| Crystal | Symmetry | Case | Functional | Remark | Result |
|---|---|---|---|---|---|
| bixbyite In2O3 | Ia-3 | vacancy-Mg pair (Vac_O–Mg_In), charge +2, spin 1/2, on the In site with 6 O at a mean 2.19 Å, about C1 symmetry, nucleus: In with 5 O at 2.10 to 2.21 Å, 2.61 Å from the atom with the most spin | HSE06 | - | quadrupole coupling eQVzz/h of ¹¹⁵In -135 MHz; field-gradient asymmetry η 0.40; net spin on the atom (in its Voronoi cell) -0.003 electrons; net s spin on the atom (in its PAW sphere) -0.006 electrons; net p spin on the atom (in its PAW sphere) -0.005 electrons; net d spin on the atom (in its PAW sphere) 0.005 electrons |
| indium gallium zinc oxide InGaZnO4 | P2/m | vacant In site (Vac_In), Ga and Zn ordered in rows, charge -1, spin 1, on the In site with 6 O at a mean 2.19 Å, about C2h symmetry, nucleus: In with 6 O at 2.12 to 2.28 Å, 3.98 Å from the atom with the most spin, mean of 2 alike | DD-PBE0 on HSE06 geometries | this charge is never the stable one | quadrupole coupling eQVzz/h of ¹¹⁵In -135 MHz; net spin on the atom (in its Voronoi cell) 0.000 electrons |